DFT results

triclinic LaMo6Se4S4(0 1 1) slab (P1) by DFT (r2SCAN) -> surface energy γ 0.59 J/m^2
cubic ordered CdSe0.875S0.125(3 3 1) slab (F-43m) by DFT (r2SCAN) -> surface energy γ 0.49 J/m^2
monoclinic Ca3AuSn3(0 0 1) slab (C2/m) by DFT (r2SCAN) -> surface energy γ 0.67 J/m^2
Heusler Co2ZnGe(3 3 1) slab by DFT (r2SCAN) -> surface energy γ 1.68 J/m^2